With r²SCAN+rVV10//rev-vdW-DF2, we obtain for CO-covered Si/Ti-terminated C54-TiSi$_2$(131) (a < b < c setting) (1.11 nm² cell) (remark: not checked against measurements; lies above a mixture of thinner and denser layers in rev-vdW-DF2) a mean adsorption energy per adsorbate (negative if bound) (11.8 per nm²) of -1.08 eV.
Calculations on the Σ3 (112)[1-10] symmetric tilt grain boundary (coherent twin) in bcc V with r²SCAN + Landauer transport (remark: this method missed its lab check; may be that of a magnetically ordered state, which other functionals don't give; may not be converged; its magnetic state is unsure) yield a specific resistance of one spin channel alone (spin up) of 3.91 fΩ m² and a specific resistance of one spin channel alone (spin down) of 3.91 fΩ m².
With r²SCAN-D4//ωB97X-D3(BJ), we obtain for IrCl(CO)$_3$ + H$_2$O → IrH(OH)Cl(CO)$_3$ (gas phase, oxidative addition) (remark: the same calculation in ωB97M-V missed its lab check on transition metals' reaction enthalpies) a reaction enthalpy at 298 K of 44.1 kJ/mol.
With ωB97X-D3(BJ), we obtain for gaseous ZnCl(OtBu)⁻ (doublet, anion of: (tert-butoxo)chlorozinc) a Zn-Cl distance of 2.314 Å, a Zn-O distance of 1.896 Å and a Cl-Zn-O angle of 119 degrees.